Computed values

0.25 ML O(hcp)-(2×2)/Ru(0001) + 23.8 F(ads) per nm², in-plane supercell area: 1.01 nm2 / r2SCAN+rVV10 (remark: a rebuilt layer, which a real surface needn't reach) / mean net atomic charge (Bader) before modification, surface Ru that gains 1 added F neighbours: 0.14 e / mean QTAIM (Bader) atomic charge of surface Ru in the modified surface, 1 added F attached: 0.41 e / mean back-bond length before the modification step for surface ruthenium that takes up 1 added F (only bonds to oxygen and ruthenium that remain intact): 2.659 angstrom / avg. length of intact Ru–O/Ru–Ru back bonds, after modification, surface Ru with 1 added F: 2.644 angstrom
a-Ga-Zn-O (Ga:Zn = 2:1) containing an Cl_i defect, charge -1, as a chloride ion, with Cl bonded to Zn at 2.29 Å, Ga at 2.42 Å / r2SCAN (remark: a learned potential made the glass) / highest harmonic vibrational frequency of the defect atoms (host fixed): 296 1/cm / q_Bader of that Cl: -0.67 e
gas-phase dissociative ionization e⁻ + GaMe2(iBu) → GaMe2 + iBu⁺ (rearranged) + 2 e⁻ / B2GP-PLYP-D3(BJ)//ωB97X-D3(BJ) (remark: not checked against measurements) / 0 K thermochemical threshold energy: 9.55 eV
interstitial H in a stack of amorphous Al2O3 between Mo(110) electrodes with 6.2 more O per nm², 1.1 Å from the terminating plane of the electrode at interface 1, density per area 8.9×10¹³ cm⁻² / LAK (remark: one site in one model; only its sign was checked against measurements) / change in n-type Schottky barrier height, ΔSBH_n (positive with rising EWF): 0.02 eV